DFT results

| crystal | symmetry | case | theory | work function [eV] |
|---|---|---|---|---|
| Nb4NiSi | P4/mcc, #124 | (221) slab, spin polarization neglected | r2SCAN | 4.1 |
| Mn6FeCo | P4/mmm | (201) surface | r2SCAN | 4.6 |